First-principles data

| Compound | Case | Functional | Remark | Dopant or impurity segregation energy, bulk Rh substitutional site as zero (negative if trapped) [eV] |
|---|---|---|---|---|
| Zn solute at the Σ9(221)[11̄0] STGB in fcc Rh | Rh substitutional site, 1.7 Å off the boundary plane, 1 solute/0.87 nm² | r²SCAN | this method missed its lab check | -0.10 |